Simulation summary

r²SCAN gives Cu2Mg2Hg3CdGa2Te10 (C2) a shear modulus G of 17 GPa and a Young's modulus of 46 GPa.

AMSET in r2SCAN with spin-orbit coupling gives Al2HfO5 (Cmcm, No. 63) (temperature: 300, carriers: holes, doping: 19) a hole mobility at 300 K (AMSET) of 12 cm2/V·s, an AMSET-predicted Seebeck coefficient α at nh = 10¹⁹ cm⁻³ and T = 300 K of 304 μV/K and a maximum p-type power factor at 300 K from AMSET of 7.2 μW/(cm K²).

Boltzmann equation in the hybrid HSE06 gives AgCsCuTaTe4 (Pma2, No. 28) a κC/(κP + κC) at 300 K (phonon BTE, HSE06) of 13.68 %, a ratio of largest to smallest principal lattice thermal conductivity at 300 K from the phonon Boltzmann equation at the HSE06 level of 4.61, a phonon thermal conductivity κph in the direction where it is lowest, from the Boltzmann equation with HSE06 at 300 K of 0.13 W m-1 K-1, an average phonon broadening relative to mode frequency at 300 K from the BTE with the HSE06 hybrid functional of 4.16 % and a directionally averaged HSE06 κL at 300 K of 0.44 W m-1 K-1.

HSE06 gives NbSeBr3 (P2/c) a calculated band gap of 1.69 eV.

r2SCAN+rVV10 gives the (10-14) face of NaS2Sc (R-3m, No. 166) a surface energy γ of 0.60 J m-2.

r2SCAN+rVV10 gives AuIn3Te5 (R3, No. 146) a K0 of 19 GPa.

r²SCAN predicts that Ga3LuO9Y2 (P6_3cm, No. 185) has an E_f of -2.99 eV per atom.

r2SCAN+rVV10 predicts that AgInTe4Zn2 (I-4, No. 82) has a K0 of 49 GPa.

r2SCAN+rVV10 predicts that AcCdIn (P6_3mc, No. 186) has an E_f of -0.58 eV per atom.

r2SCAN+D4 predicts that Po4TeTh (Cmcm, No. 63) has a K0 of 17 GPa.

Boltzmann equation in PET-MAD, on a structure that the potential relaxed and DFT didn't, with Nb's mass set to 181 predicts that CaNbO4Ta (Pma2, No. 28) (temperature: 300, mass of: Nb, mass: 181.0) has a direction-averaged lattice thermal conductivity κ_lat at 300 K from the phonon BTE with a machine learning potential and one element's atomic mass altered of 29.05 W m-1 K-1, a largest principal value of the MLIP-BTE lattice thermal conductivity tensor at 300 K after mass substitution on one element of 39.01 W m-1 K-1, a smallest eigenvalue of κ_lat (MLIP, phonon BTE, T = 300 K, one element's mass altered) of 11.09 W m-1 K-1, a κ_lat anisotropy (max/min) at 300 K from the phonon BTE using an ML potential, with mass substitution on one element of 3.52, a MLIP-BTE mean phonon thermal conductivity κph at 300 K with no isotopic disorder and the atomic mass of one element replaced of 29.28 W m-1 K-1 and a mean relative phonon linewidth at 300 K (BTE, machine-learning potential, one element's mass changed) of 0.62 %.

r2SCAN's bands fitted to HSE06's (with spin-orbit coupling) predicts that AgScSe2 (P-3m1, No. 164) has a HSE06+SOC band gap of the bands used of 1.38 eV.